* CaHI (space group No. 129), electron transport: r2SCAN with spin–orbit coupling Seebeck coefficient at 900 K (doping 1e+18 per cm³) -641 μV/K, Seebeck coefficient at 900 K (doping 1e+19 per cm³) -444 μV/K, Seebeck coefficient at 900 K (doping 1e+20 per cm³) -256 μV/K, Seebeck coefficient at 900 K (doping 1e+21 per cm³) -121 μV/K